## monoclinic PtSeS [P2$_1$/m]
r2SCAN+rVV10 results
rms displacement of S along the a axis at 298 K: 0.105 Å
S rms displacement from equilibrium along b, ⟨u_b²⟩^(1/2), at 298 K: 0.075 Å
rms displacement of S along c at 298 K: 0.078 Å

## rhombohedral CaBi$_2$PdO$_6$ [R3]
r²SCAN results
highest polar LO phonon frequency: 650 cm⁻¹

## MnAs2S4 [C2/m], at 300 K
r2SCAN+rVV10 results
lattice component of thermal conductivity (κ$_l$): 2.1 W/mK
k$_L$ (no isotope scattering): 2.1 W/mK
lattice thermal conductivity including grain-boundary scattering (100 nm grains): 1.8 W/mK
lattice thermal diffusivity: 1.2 mm²/s
ρc_v: 1.80 MJ/(m³ K)
specific-heat-weighted anharmonic phonon linewidth in percent of frequency: 5.0

## K(H3PO4)(H2PO4) [P21/c]
r²SCAN results
mean K on-site force constant: 34 N/m
mean H on-site force constant: 183 N/m
mean P on-site force constant: 1066 N/m
mean O on-site force constant: 421 N/m

## monoclinic ordered AgGaSe$_{1.5}$S$_{0.5}$ [C2], at 300 kelvin
r²SCAN results
50% thermal conductivity accumulation frequency at 100 nm grain size: 40 cm⁻¹
90% thermal conductivity accumulation frequency at 100 nm grain size: 150 cm⁻¹

## orthorhombic ScIrSi [Pnma]
r2SCAN + spin-orbit coupling results
remark: The undoped crystal's own electrons and holes change the coefficient by 10 μV/K or more up to 10²¹ per cm³ at 300 K, up to 10²¹ at 600 K and up to 10²¹ at 900 K, and the second set's often at heavier doping and lower temperature too. Those values, of which some even have their sign reversed, hang on the overlap, and on giving electrons and holes the same relaxation time. HSE06 gives these bands no gap
intrinsic carrier density at room temperature: 1e+21 per cm³
intrinsic carrier density at 600 K: 1.1e+21 per cm³
intrinsic carrier density at 900 K: 1.3e+21 per cm³

## β′-NbRu
r²SCAN results
slope of ω(P) for the highest-energy phonon: 2.5 cm-1/GPa
Gruneisen parameter of the highest phonon mode: 4.10
lowest Grüneisen parameter among modes from 50 cm-1 upward: 3.6
bulk modulus (K): 239 GPa

## K2ZnSi2O6 [C2221]
r²SCAN results
longitudinal piezoelectric e constant maximised over direction: 0.22 C m⁻²
largest longitudinal piezoelectric modulus d: 3.3 pC/N
maximum shear piezoelectric response d$_{shear}$: 6.5 pC/N
absolute value of the hydrostatic piezoelectric charge coefficient: 0.0 pC/N
longitudinal g$_{max}$: 49.1 mV m/N
maximum k_t²: 0.7 %